S1 Se3 Sn3 Te2 (space group P1, No. 1) by HSE06+D3(BJ) → ΔE_mix vs. R3 Sn3SSe5 and R3 Sn3STe5 5.884 meV/atom